GLLB-SC gives KTaO3 (Pm-3m) (+2% biaxial strain in the (110) plane, other dimensions held) (remark: doubtful) a hole mass (harmonic mean over directions) of 1.693 m_e.

MS-B86bl predicts that ZrTi3Co2Ge2 (Pm, monoclinic) has a density of states within about 0.2 eV of the Fermi level of 0.795 states/eV per atom.

DFT (r2SCAN) gives LaNaSeSO8 (P3m1, trigonal) (remark: doubtful) a hole mass (harmonic mean over directions) of 2.553 m_e.

DFT-PBEsol predicts that ScPdNiGa (F-43m, cubic) (remark: without LO-TO splitting) has a top optical phonon of 255 cm-1.